| Formula | Symmetry | Theory | Remark | NbS₃–VS₃ mixing energy (P1̄ endmembers as reference) [meV/atom] |
|---|---|---|---|---|
| NbVS₆ | P1̄ | MACE-MPA-0 (machine-learned potential) | doubtful: it includes the strain energy of another functional's geometry | -5.662 |
| NbV3S12 | P1 | vdW-DF2 | doubtful: it includes the strain energy of another functional's geometry | 11.13 |